First-principles data

| crystal | space group | system | experiment | functional | calculated band gap [eV] |
|---|---|---|---|---|---|
| Ge4S6TeSe | Pm | on the lattice of Sn4S6TeSe | - | r2SCAN+rVV10 | 0.00 |
| orthorhombic Na2FeO4 (sodium ferrate(VI)) | Cmcm | -1.6% biaxial strain in the (001) plane | - | HSE06 | 2.86 |
| monoclinic ZnSnF6 (zinc hexafluorostannate) | Pm | -1% biaxial strain in the (100) plane | - | HSE06@PBE | 4.07 |
| TiAsCl | P3m1 | -1% biaxial strain in the (0001) plane | - | GW (G0W0 from PBEsol) | 0.56 |
| AgCo2 | P-3m1 | on the lattice of RhCo2 | - | PW91 | 0.00 |
| monoclinic InAlGa2O6 | Cm | - | - | HSE06@PBE | 3.96 |
| hexagonal yttrium sesquioxide | P-3m1 | +1% biaxial strain in the (10-10) plane | unstrained Y2O3 (Ia-3): band gap 5.6 eV (approximate value) | HSE06@PBE | 5.97 |
| orthorhombic NbMo | Cmmm | +1.5% biaxial strain in the (100) plane | - | r²SCAN | 0.00 |
| trigonal In4Se3S | P3m1 | - | - | PBE0 | 1.73 |
| tetragonal Sb (elemental antimony) | P4/mmm | - | Sb (amorphous): band gap 0.1 eV | WC+SOC | 0.00 |
| Hf3Sn3N8 | R-3m | -2% biaxial strain in the (11-20) plane | - | GGA-PBEsol | 0.20 |
| thortveitite-type indium digermanate | - | at 2.5 GPa | In2Ge2O7 (C2/m) at ambient pressure: band gap 4.43 eV | HSE06@PBE | 3.60 |
| fluorite-type platinum dialuminide | Fm-3m | +1% biaxial strain in the (001) plane | unstrained PtAl2 (Fm-3m): band gap 0 eV (a metal, no gap) | r²SCAN | 0.00 |
| rhombohedral MgHgS2 | R3m | -1.5% biaxial strain in the (0001) plane | - | HSE06@PBE | 1.72 |
| Sc2GaAlSe6 | R3 | - | - | LDA | 0.77 |
| monoclinic LiIn5Te8 | C2 | - | - | r²SCAN | 0.86 |